Simulation summary

Compound; Space group; System; Theory; Remark; VBM depth below vacuum [eV]
Zn₃Mo₂O₉; P2₁/m; (1 0 1) surface plane; r2SCAN+rVV10; -; 6.86
Cs₂PbBr₆; Fm3̄m; (1 1 1) surface plane; r2SCAN+rVV10; -; 6.64
VO; Pmmn; (1 0 1) surface plane; DFT (r2SCAN); -; 1.98
NaCeSe2; R-3m; (10-14) surface; DFT (r2SCAN); -; 3.78
K2SnO3; Pnma; (011) surface; DFT (r2SCAN); -; 3.66
Sm₂(CN₂)₃; C2/m; (1 0 0) surface plane; DFT (r2SCAN); 4f levels left out; 5.52
TbMnO₄; I4₁/amd; (1 0 0) surface plane; r2SCAN+U; 4f levels left out; 6.63
ZnNiSi₂O₆; C2/c; (0 1 0) surface plane; r2SCAN+U; -; 7.20
Ra₃Sb₂O₈; R3̄m; (0001) surface plane; DFT (r2SCAN); -; 4.88
SrBiO3; P21/c; (010) surface; DFT (r2SCAN); -; 5.19
HgIn2O4; Fd-3m; (100) surface; DFT (r2SCAN); -; 5.99
chalcopyrite BeGeAs₂; -; (1 1 0) surface plane; DFT (r2SCAN); -; 5.25
AgSbSe2; R-3m; (10-14) surface; DFT (r2SCAN); -; 4.30
CsDyCdTe₃; Cmcm; (0 1 0) surface plane; r2SCAN+rVV10; 4f levels left out; 2.87
Al₂GeSe; I4̄2d; (1 1 0) surface plane; r2SCAN+rVV10; -; 5.20
In₂TeS₄; P4₂/mcm; (0 0 1) surface plane; DFT (r2SCAN); -; 5.32